Calculated properties

TaVMo (space group Imma) (sheared by +1.2% between the [010] and [001] axes) was studied in r²SCAN, where its N(E) within ~0.2 eV of E_F equals 0.447 states/eV per atom, its strain-induced change in total energy equals 0.583 meV atom⁻¹ and its stress in shear equals 0.982 GPa.
Within LAK, Fe2TeSeS2 (space group Pm) (at 12 GPa) is found to have a N(E) within ~0.2 eV of E_F of 0.064 states/eV per atom.
Ca₃TaO₆ (space group C2/m) (biaxially strained by +4.5% in the (100) plane, cell otherwise fixed) was studied in r²SCAN, where its N(E) within ~0.2 eV of E_F equals 0.916 states/eV per atom, its strain-induced change in total energy equals 44.59 meV atom⁻¹ and its average in-plane stress (tensile positive) equals 10.73 GPa.
Within r2SCAN+rVV10, V₅MoRu₄ (space group P4/mmm) is found to have a N(E) within ~0.2 eV of E_F of 1.131 states/eV per atom.
L12 Cu₃Ag (space group Pm3̄m) was studied in LDA, where its N(E) within ~0.2 eV of E_F equals 0.291 states/eV per atom, its Voigt–Reuss–Hill shear modulus equals 52.56 GPa, its Young's modulus (Voigt–Reuss–Hill average) equals 143.1 GPa, its elastic tensor component C11 equals 201.1 GPa, its elastic tensor component C12 equals 157.5 GPa and its elastic tensor component C44 equals 93.39 GPa.
indium(I) selenide (space group P6₃/mmc) was studied in r2SCAN-L, where its N(E) within ~0.2 eV of E_F equals 0.302 states/eV per atom.
Rh7Zn (space group Fm-3m) was studied in r²SCAN, where its N(E) within ~0.2 eV of E_F equals 0.942 states/eV per atom, its Voigt–Reuss–Hill shear modulus equals 138.8 GPa, its Young's modulus (Voigt–Reuss–Hill average) equals 353.3 GPa, its elastic tensor component C11 equals 386.4 GPa, its elastic tensor component C12 equals 195.5 GPa and its elastic tensor component C44 equals 178.3 GPa.
Within r²SCAN, Lu₂InSi₂ (space group Immm) is found to have a N(E) within ~0.2 eV of E_F of 0.403 states/eV per atom.
Within r²SCAN, Ni4AgAl3 (space group P4/mmm) is found to have a N(E) within ~0.2 eV of E_F of 0.534 states/eV per atom.
Within vdW-DF3-opt1, LaAu₆Si₂ (space group P4/mmm) is found to have a N(E) within ~0.2 eV of E_F of 0.389 states/eV per atom.
Within PBEsol, Sc₅AsBi₄ (space group Immm) is found to have a N(E) within ~0.2 eV of E_F of 0.228 states/eV per atom.
SnSiTe₃ (space group P3̄1m) (+0.75% biaxial strain parallel to (0001)) was studied in optB88-vdW, where its N(E) within ~0.2 eV of E_F equals 0.444 states/eV per atom.